crystal, symmetry, case, method, remark, result
SrTiO3 in the perovskite structure with 1 H_i and 1 Ti-site Y per 8 f.u., -, "lowest arrangement found, stress-free, space group P1, pseudocubic axes a ≤ b ≤ c", DFT-PBEsol, "not checked against measurements; the cell is polar, so this may be a frozen ferroelectric's response; omits the quantum motion that keeps real SrTiO3 non-polar; includes local shifts around the defects", ionic polarization from formal charges 23.3 μC/cm²
dissociation of adsorbed CHC(CF2)O into adsorbed CHC(CF)O and F on Cu(111), -, -, r²SCAN+rVV10//rev-vdW-DF2, the same calculation in rev-vdW-DF2 missed its lab check, activation barrier from the adsorbed reactant 0.47 eV
"slab of AlN(0001) passivated with NH2 on ¾ of its uppermost Al atoms and NH3 on the remaining ¼, after one-for-one replacement of NH2 by Br to a coverage of 3.0 Br/nm²", -, 1.00 nm² cell, r²SCAN+rVV10, "a rebuilt layer, which a real surface needn't reach; the polar slab has an unscreened field", mean Bader charge (added Br bonded to 1 Al) -0.80 e; mean Br-Al bond length (added Br bonded to 1 Al) 2.362 Å
Ge (Fd-3m) with C on 0.463% of the Ge sites (2.0×10²⁰ cm⁻³), -, "periodic array of neutral dopants, at the undoped r2SCAN lattice, no spin-orbit coupling, conduction band edge taken at L", TASK on r²SCAN geometries, not checked against measurements, "band velocity relative to the undoped band's (corrected for the array's band folding, conduction band, at the level that one electron per dopant would reach) 0.96; spectral weight kept by the unfolded band (conduction band, at the level that one electron per dopant would reach) 85 %; share of the band on C (conduction band, at the level that one electron per dopant would reach) 2.1 %; share of the band on the replaced atom before doping (conduction band, at the level that one electron per dopant would reach) 0.5 %"
[Cu(C2O4)2(H2O)]²⁻(aq), -, "square pyramidal, doublet, ligand bound by 4 carboxyl O; ligand, in any protonation state: oxalate", ωB97M-V/SMD//B3LYP-D4 with 12 explicit outer waters, -, total intrinsic atomic orbital charge on the outer waters -0.37 e
S at the (221)[1-10] Σ9 STGB of fcc Rh, -, "interstitial, 4.62 solute atoms per nm²", r²SCAN + Landauer transport, this method missed its lab check on pure metals' clean boundaries; may not be converged, specific resistance added to the clean boundary's 0.099 fΩ m²; specific resistance 0.504 fΩ m²; mean electron reflection probability 53.2 %; Landauer conductance per area 1.056 ×10¹⁵ S/m²
SiI3OC(CH3)(CHC(CH3)(O)) adsorbed at the PtSi(011) facet terminated by silicon atoms (cell edges ordered b < a < c), -, -, RPBE//rev-vdW-DF2, "the same calculation in rev-vdW-DF2 missed its lab check on binding energies; a lower, chelated state may have been missed", harmonic free energy of adsorption at 10 Pa (200 °C) 0.69 eV; harmonic free energy of adsorption at 10 Pa (300 °C) 1.02 eV; harmonic free energy of adsorption at 10 Pa (400 °C) 1.34 eV
the reaction Mo(PhMe)2(g) + 6 CH3CH2OH(g) → Mo(s) + 6 CH3CHO(g) + 7 C2H4(g), -, -, optB88-vdW//rev-vdW-DF2, "this method missed its lab check, putting depositions too far uphill", electronic reaction energy 6.20 eV; reaction free energy with each gas at 1 bar (200 °C) 0.22 eV; reaction free energy with each gas at 1 bar (300 °C) -0.84 eV; reaction free energy with each gas at 1 bar (400 °C) -1.90 eV
amorphous SiO2 with 4.1 OH per nm², -, "reaction O-H* + O-Hf(MeCp)2(OMe)* → (O)2Hf(MeCp)2* + MeOH (later ligand exchange; following O-H* + Hf(MeCp)2Me(OMe) → O-Hf(MeCp)2(OMe)* + CH4; the grafted Hf is bonded to one O of the surface), 1.45 nm² cell", rev-vdW-DF2//r²SCAN+rVV10, r2SCAN+rVV10 missed its lab check on barriers; one patch of a glass that a learned potential made, "activation barrier 0.86 eV; reverse barrier (from the adsorbed products) 0.21 eV; overall barrier (largest rise from any state to a later one, desorption included) 1.01 eV"
the reaction Ru(PhEt)(chd)* + O* → Ru(cyclo[CH2CHCHCHCHCH])(PhEt)* + OH* on Ru(10-15), -, "PhEt: ethylbenzene, chd: 1,3-cyclohexadiene", RPBE//rev-vdW-DF2, this method puts whole depositions too far uphill; a bond is so stretched that an adsorbate may be little more than its pieces, reaction energy (each species adsorbed separately) 0.37 eV
monoclinic HZO, Pc, "gallium incorporated on the hafnium sublattice complexed with fluorine incorporated on the oxygen sublattice, polar orthorhombic phase, Hf and Zr in alternate (001) planes, charge 0, on the O site with 2 Hf at 2.04 to 2.13 Å and 1 Zr at 2.17 Å", DFT (r2SCAN), -, Bader charge of O (one atom 4.0 Å from the defect's centre) -1.34 e; Bader charge of Zr (one atom 4.4 Å from the defect's centre) 2.68 e; Bader charge of Hf (one atom 4.6 Å from the defect's centre) 2.66 e; Bader charge of O (one atom 4.9 Å from the defect's centre) -1.34 e; Bader charge of O (one atom 5.5 Å from the defect's centre) -1.33 e
the gas-phase dissociative ionization e⁻ + IrCp → Ir + Cp⁺ + 2 e⁻, -, -, CCSD(T)//ωB97X-D3(BJ), "not checked against measurements; includes a large, rough spin-orbit shift", thermochemical threshold energy at 0 K 11.42 eV
gas-phase reaction Pt(CO)3(NH3) → Pt(CO)2(NH3) + CO, -, -, a collision-limit estimate on r²SCAN-D4//PBE0-D3(BJ), not checked against measurements, log10 of an upper bound on the high-pressure rate constant in s⁻¹ (200 °C) 8.7; log10 of an upper bound on the high-pressure rate constant in s⁻¹ (300 °C) 10.3; log10 of an upper bound on the high-pressure rate constant in s⁻¹ (400 °C) 11.4
Al3Ta, I4/mmm, "randomly placed Al atoms on Ta sites, D022 structure, 6.2 per 100 lattice sites, or 25% of the Ta sites, atoms at rest, averaged over directions", LDA + Kubo-Greenwood on PBEsol geometries, "not checked against measurements; unreliable and perhaps mostly an artifact, as the method gives even the perfect crystal a sizable resistivity; the host has few or slow carriers, so it may be off severalfold; spin-orbit coupling, which is left out, would probably raise it", residual resistivity 180 μΩ cm; residual resistivity per defect concentration 29 μΩ cm per % of sites
isolated neutral Mo–Pb diatomic system, -, "lowest electronic state found, spin-unrestricted", scalar-relativistic r²SCAN, -, expectation value of S² (1.5 Å apart) 2.02; expectation value of S² (1.6 Å apart) 6.10; expectation value of S² (1.8 Å apart) 6.14; expectation value of S² (2 Å apart) 6.26; expectation value of S² (2.2 Å apart) 6.52; expectation value of S² (2.4 Å apart) 6.88
B4 zinc oxide, -, "nitrogen incorporated on the oxygen sublattice, charge 0, spin 1/2, about Cs symmetry, nucleus: O with 4 Zn at 1.98 to 1.99 Å, 3.14 Å from the atom with the most spin", PBEsol on HSE06 geometries, its structure isn't quite that of the measured centre, isotropic ¹⁷O hyperfine coupling a -7.26 MHz; axial ¹⁷O hyperfine coupling b (A∥ = a + 2b) -9.11 MHz; quadrupole coupling eQVzz/h of ¹⁷O -0.85 MHz; net spin on the atom (in its Voronoi cell) 0.055 electrons
"hydroxylated m-HfO2(-111) with 2.3 terminal OH, 2.3 bridging OH and 2.3 adsorbed H2O per nm²", -, "band of the bend of OH bonded to two Hf (mixed with the wag of OH2 bonded to Hf; bend of OH bonded to Hf; the lower in wavenumber of 2 such; 5 modes per cell), 1.3 nm² cell", DFT-PBEsol, such values missed their lab check in r2SCAN+rVV10, harmonic wavenumber (intensity-weighted mean) 782 cm-1
an isolated pair of neutral H and Li atoms, -, "lowest electronic state found, the interaction energy over the bare nuclei's repulsion", scalar-relativistic r²SCAN, not checked against measurements, screening function (0.25 Å apart) 0.377; screening function (0.3 Å apart) 0.331; screening function (0.35 Å apart) 0.296; screening function (0.4 Å apart) 0.268; screening function (0.45 Å apart) 0.242; screening function (0.5 Å apart) 0.215
the gas-phase dissociation Ir(MeCp)(CO) → Ir(MeCp) + CO, -, -, ωB97M-V//ωB97X-D3(BJ), not checked against measurements; far from the other functionals; a ground state's spin is unsure, bond dissociation energy at 0 K 2.82 eV
isolated Ir adatom on two pseudomorphic Cu layers grown on Ir(111), -, -, transition-state theory on PBEsol, "not checked against measurements; the adatom is metastable, as it's lower once it enters or rearranges the surface; it's partly embedded in the top layer; the added element's arrangement is assumed; the prefactor is assumed, and may be tenfold off", rate per path of hopping in the easiest direction (25 °C) 20000 s⁻¹; rate per path of hopping in the easiest direction (100 °C) 1.3e+06 s⁻¹; rate per path of hopping in the easiest direction (250 °C) 1.6e+08 s⁻¹; rate per path of hopping in the easiest direction (400 °C) 2.4e+09 s⁻¹
homogeneous gas-phase protolytic reaction between SiH2Cl2 and HI producing SiH2ClI and HCl, -, -, ωB97M-V//ωB97X-D3(BJ), this method missed its lab check on activation energies, "activation enthalpy at 298 K (from separated reactants, singlet path) 152.9 kJ/mol"
cubic indium phosphide, F-43m, "titanium on an indium site at an antiphase domain boundary lying on (110), after sliding sideways from the ideal structure, charge +1", DFT (r2SCAN), -, Bader charge of Ti (on the site nearest the fault plane) 1.45 e; distance from Ti to its nearest atom (on the site nearest the fault plane) 2.369 Å; Bader charge of Ti (far from the fault) 1.64 e; distance from Ti to its nearest atom (far from the fault) 2.409 Å
CH on the Si-terminated (10-12) surface of NbSi2, -, -, rev-vdW-DF2, -, shortest bond from adsorbate C to surface Si 1.83 Å; shortest bond from adsorbate C to surface Nb 2.31 Å; C-H bond length within the adsorbate 1.10 Å
cleavage of adsorbed SiBrCH3 into adsorbed SiCH3 and one Br adatom on the Si-terminated (021) face of TiSi2 in the C49 structure (lattice constants ordered a < c < b), -, -, harmonic transition-state theory on rev-vdW-DF2, this method missed its lab check on barriers; the saddle is mainly another motion than the bond's breaking, "log10 of the forward rate constant in s⁻¹ (200 °C) 9.1; log10 of the forward rate constant in s⁻¹ (300 °C) 9.6; log10 of the forward rate constant in s⁻¹ (400 °C) 10.0; log10 of the backward rate constant in s⁻¹ (300 °C, per site at unit coverages) 3.3"